At the r²SCAN level, Ca2Pt3GaAl4 (P-4m2) shows a ΔHf of -0.94 eV/atom.

According to r²SCAN+rVV10, C17H19ClN2S (No. 7) has a H–N nearest-neighbor distance of 1.03 Å, a C–H nearest-neighbor distance of 1.08 Å, a C–N nearest-neighbor distance of 1.32 Å, a closest C–C contact distance of 1.38 Å, a C–S nearest-neighbor distance of 1.74 Å and a H–Cl nearest-neighbor distance of 2.13 Å.